First-principles data

DFT (PBEsol) predicts that tetragonal barium dioxide (remark: doubtful) has a minimum distance from Ba to its nearest neighbors of 2.637 Å.